Simulation summary

When a Sb substitutional on Sn (site 1 of 2) in Si2GeSn [R3m, rhombohedral] (1 in 8) is calculated with PBEsol, the substitution energy E_sub is 0.6 eV. We ran PBEsol on Ti substituting for V (site 1 of 2) in TaNbV2O6 [R3] (1 in 8) and found that its substitution energy E_sub is -1.3 eV. When a P substitutional on C (site 1 of 2) in Ti5C4O [R-3m, rhombohedral] (1 in 16) is calculated with r2SCAN+rVV10, the substitution energy E_sub is 1.7 eV. When a Sr substitutional on La (12-fold site) in MgLaSn2 [I-42m, tetragonal] (1 in 8) is calculated with PBEsol, the substitution energy E_sub is 0.7 eV.